First-principles data

## Hf6Zn7 (space group R-3m)
vdW-DF3-opt2 results
mean density of states in a window of roughly ±0.4 eV centred on E_F: 0.850 states/eV per atom

## HfCo4Ag (space group F-43m)
optB88-vdW results
mean density of states in a window of roughly ±0.4 eV centred on E_F: 1.259 states/eV per atom
spin polarization P close to the Fermi level: -58.57 %
highest spin moment of any atom: 1.231 Bohr magnetons

## Mn3Al4 (space group I4/mmm), neutral V_Al (next to 8 Al and 6 Mn), 35-site supercell
SOGGA results
mean density of states in a window of roughly ±0.4 eV centred on E_F: 0.708 states/eV per atom
spin polarization P close to the Fermi level: -24.67 %
net spin magnetisation per cell: 5.593 Bohr magnetons
highest spin moment of any atom: 1.141 Bohr magnetons

## LaGaAl (space group P63/mmc)
r2SCAN results
mean density of states in a window of roughly ±0.4 eV centred on E_F: 0.540 states/eV per atom

## Sc2In3 (space group P4/m)
r2SCAN results
mean density of states in a window of roughly ±0.4 eV centred on E_F: 0.646 states/eV per atom

## Mg2CoAl3 (space group P63/mmc), neutral V_Al, 36-site supercell
r²SCAN-L results
mean density of states in a window of roughly ±0.4 eV centred on E_F: 0.512 states/eV per atom

## Sr4IrS6 (space group R-3c)
AM05 results
remark: doubtful: the average over energy may be far from the value at the Fermi level itself, and can even change the other way
mean density of states in a window of roughly ±0.4 eV centred on E_F: 0.537 states/eV per atom

## CuSbSe (space group P213), Mn_Cu, 25% Mn substitution
LDA results
mean density of states in a window of roughly ±0.4 eV centred on E_F: 0.502 states/eV per atom
spin polarization P close to the Fermi level: -22.03 %
net spin magnetisation per cell: 1.731 Bohr magnetons
highest spin moment of any atom: 1.823 Bohr magnetons

## Mn3TeO8 (space group C2/m), N_O (site 1 of 3), 12.5% N substitution
r2SCAN results
remark: not the ground state
mean density of states in a window of roughly ±0.4 eV centred on E_F: 0.114 states/eV per atom
spin polarization P close to the Fermi level: 91.72 %
net spin magnetisation per cell: 10 Bohr magnetons
highest spin moment of any atom: 3.297 Bohr magnetons

## TaNb4C5 (space group R-3m), neutral V_Nb (site 1 of 2), 40-site supercell
HISS results
mean density of states in a window of roughly ±0.4 eV centred on E_F: 0.246 states/eV per atom

## NiAu4Cu3 (space group Pmmm), neutral V_Cu (next to 8 Au, 2 Cu and 2 Ni), 32-site supercell
r2SCAN results
mean density of states in a window of roughly ±0.4 eV centred on E_F: 0.484 states/eV per atom

## fluorite-type PtAl2 (space group Fm-3m), Zn_Pt, 25% Zn substitution
r2SCAN results
mean density of states in a window of roughly ±0.4 eV centred on E_F: 0.341 states/eV per atom

## Ba2NiO4 (space group Fmmm)
PBEsol results
mean density of states in a window of roughly ±0.4 eV centred on E_F: 1.007 states/eV per atom

## Nb14VPt (space group P4/mmm), neutral Nb vacancy (site 4 of 5), 32-atom cell
r²SCAN+D3(BJ) results
mean density of states in a window of roughly ±0.4 eV centred on E_F: 0.974 states/eV per atom

## NiAu3 (space group P4/mmm)
HSE03 results
remark: doubtful: the average over energy may be far from the value at the Fermi level itself, and can even change the other way
mean density of states in a window of roughly ±0.4 eV centred on E_F: 0.519 states/eV per atom

## Ag5CuSn2 (space group Fmm2), Zn_Ag (site 2 of 5), site fraction 1/20
HSE06 results
mean density of states in a window of roughly ±0.4 eV centred on E_F: 0.225 states/eV per atom

## RuRh3 (space group Pm-3m), neutral V_Rh, 32-site supercell
WC results
mean density of states in a window of roughly ±0.4 eV centred on E_F: 1.287 states/eV per atom

## SrMoNiP2 (space group I-4m2)
PBEsol results
mean density of states in a window of roughly ±0.4 eV centred on E_F: 0.506 states/eV per atom

## Sr3TaAl2O9 (space group P-3m1), Ba_Sr (site 2 of 2), site fraction 1/9
r2SCAN results
mean density of states in a window of roughly ±0.4 eV centred on E_F: 0.358 states/eV per atom

## HfNb2Mo3 (space group P4/mmm), Ti_Nb, site fraction 1/8
r²SCAN+SOC results
mean density of states in a window of roughly ±0.4 eV centred on E_F: 1.066 states/eV per atom

## Mo5Si3 (space group C2/c), Zr_Mo (6-fold site), site fraction 1/20
r²SCAN+SOC results
mean density of states in a window of roughly ±0.4 eV centred on E_F: 0.597 states/eV per atom

## Mo4NiCuAl10 (space group Pmmm), neutral Mo vacancy (site 1 of 3), 32-atom cell
HSE06 results
mean density of states in a window of roughly ±0.4 eV centred on E_F: 0.222 states/eV per atom

## Ti3Sn (space group Pm-3n), In_Sn, site fraction 1/8
r2SCAN results
mean density of states in a window of roughly ±0.4 eV centred on E_F: 1.419 states/eV per atom

## PtPdCu6 (space group P4/mmm)
MS-B86bl results
mean density of states in a window of roughly ±0.4 eV centred on E_F: 0.458 states/eV per atom

## rhombohedral BaBiO3, Al substituting for Bi (site 1 of 2), 1 in 8
PBEsol results
mean density of states in a window of roughly ±0.4 eV centred on E_F: 0.147 states/eV per atom

## Sc3Ge2 (space group R-3), neutral Sc_i, 30-site supercell
BEEF-vdW results
mean density of states in a window of roughly ±0.4 eV centred on E_F: 0.804 states/eV per atom

## CoNi2Ir (space group P4/mmm)
LDA results
mean density of states in a window of roughly ±0.4 eV centred on E_F: 1.589 states/eV per atom
spin polarization P close to the Fermi level: -23.78 %
highest spin moment of any atom: 1.549 Bohr magnetons

## CaB2NbO6 (space group R-3), neutral B_i, 40-site supercell
r2SCAN results
mean density of states in a window of roughly ±0.4 eV centred on E_F: 0.360 states/eV per atom

## TaNb14Rh (space group P4/mmm), neutral V_Nb (site 2 of 5), 32-site supercell
HSE06 results
mean density of states in a window of roughly ±0.4 eV centred on E_F: 0.840 states/eV per atom

## HfPd2In (space group P4/mmm), Mg_In, (001) biaxial strain ε_∥ = +1.6% (ordered-cell indexing), 1 of 8 sublattice sites
rev-vdW-DF2 results
mean density of states in a window of roughly ±0.4 eV centred on E_F: 0.552 states/eV per atom

## Ti5C3P2 (space group R-3m), neutral V_Ti (site 3 of 3), 40-site supercell
HSE06 results
mean density of states in a window of roughly ±0.4 eV centred on E_F: 0.315 states/eV per atom

## LiBC (space group P-6m2)
GAM results
mean density of states in a window of roughly ±0.4 eV centred on E_F: 0.057 states/eV per atom
G_H: 119.2 GPa
Hill Young's modulus E_H: 282.3 GPa
C11: 646.8 GPa
C12: 85.35 GPa
C13: -18.84 GPa